DFT results

Task: estimate the r2SCAN meta-GGA result for P$_{2}$Te$_{2}$O$_{9}$ (#9).
Answer: powder SHG coefficient 1.44 pm/V, largest nonlinear optical coefficient d with fundamental and second harmonic polarised in the same direction 2.34 pm/V and Miller δ 0.077 pm/V

Task: estimate the r2SCAN meta-GGA result for AgMg$_{2}$GaTe$_{4}$ (silver magnesium gallium telluride) (#121).
Answer: powder SHG coefficient 32.4 pm/V, largest nonlinear optical coefficient d with fundamental and second harmonic polarised in the same direction 44.3 pm/V and Miller δ 0.170 pm/V

Task: estimate the r2SCAN meta-GGA result for Cu$_{3}$NbTe$_{3}$Se (#160).
Answer: powder SHG coefficient 27.6 pm/V, largest nonlinear optical coefficient d with fundamental and second harmonic polarised in the same direction 40.4 pm/V and Miller δ 0.057 pm/V

Task: estimate the r2SCAN meta-GGA result for aluminum niobate (#30).
Answer: powder SHG coefficient 1.72 pm/V, largest nonlinear optical coefficient d with fundamental and second harmonic polarised in the same direction 3.54 pm/V and Miller δ 0.035 pm/V

Q: What does r2SCAN meta-GGA give for CaBi4S7 (Cm)?
A: The powder SHG coefficient is 46.8 pm/V, the largest nonlinear optical coefficient d with fundamental and second harmonic polarised in the same direction is 76.3 pm/V and the Miller δ is 0.062 pm/V.

Task: estimate the r2SCAN meta-GGA result for Ba$_{4}$B$_{11}$O$_{20}$F (#36).
Answer: powder SHG coefficient 0.59 pm/V, largest nonlinear optical coefficient d with fundamental and second harmonic polarised in the same direction 0.93 pm/V and Miller δ 0.125 pm/V

Task: estimate the r2SCAN meta-GGA result for Zn$_{2}$SnSiAs$_{4}$ (#82).
Answer: powder SHG coefficient 110 pm/V, largest nonlinear optical coefficient d with fundamental and second harmonic polarised in the same direction 150 pm/V and Miller δ 0.081 pm/V

Q: What does r2SCAN meta-GGA give for tungsten dinitride (#181)?
A: The powder SHG coefficient is 0.00 pm/V and the largest nonlinear optical coefficient d with fundamental and second harmonic polarised in the same direction is 0.00 pm/V.